Computed values

Crystal  Symmetry  Method  Enthalpy of formation [eV per atom]
Co2Zn2Ge  P-3m1  LDA  -0.16
Cd2ZnS2Te  P3m1  PET-OMat-S (machine-learned potential)  -0.53